Simulation summary

| Crystal | Space group | Method | Average Bader volume of Cs [Å3] | Average Bader volume of Re [Å3] | Average Bader volume of H [Å3] | Average Bader volume of Br [Å3] |
|---|---|---|---|---|---|---|
| CsReH$_2$Br$_8$ | C2/m | r2SCAN+rVV10 | 38.3 | 14.2 | 4.5 | 35.4 |